First-principles data

Task: estimate the r2SCAN ΔSCF on r2SCAN+rVV10 geometries result for a surface Si atom (bonded to 3 Si, and to C of the adsorbate; level with the adsorbate-free surface's top heavy atom) beside reacted CF2 (turned into CHF2 (with H from the slab, on Si)) on Si(110):H with a single H on every topmost Si atom (coverage = 0.80/nm2) (remark: other products may be lower).
Answer: Si 2p3/2 binding energy (referenced to the vacuum level of the adsorbate-free surface, calibrated to one measured line) 104.18 eV, Si 2p3/2 relative binding energy (substrate line set to zero) 0.29 eV, ΔBE_initial(Si 2p3/2) vs. substrate peak 0.00 eV and final-state relaxation term in BE(Si 2p3/2) − BE(substrate Si 2p3/2) 0.29 eV

Q: What does PBEsol ΔSCF on r2SCAN+rVV10 geometries give for a surface Si atom (bonded to 3 O, and to O of the adsorbate; 1.3 Å below the adsorbate-free surface's top heavy atom) beside reacted acetone (inserted into a surface Si-O bond) on amorphous SiO$_2$ with 4.1 OH groups/nm² (coverage = 0.69/nm2) (remark: its lab check passed, but had no case like this; one small patch, and a learned potential made the glass; the surface is metastable, as it has a lower form; other products may be lower)?
A: The Si 2p3/2 binding energy (referenced to the vacuum level of the adsorbate-free surface, calibrated to one measured line) is 108.76 eV and the Si 2p3/2 relative binding energy (substrate line set to zero) is 0.17 eV.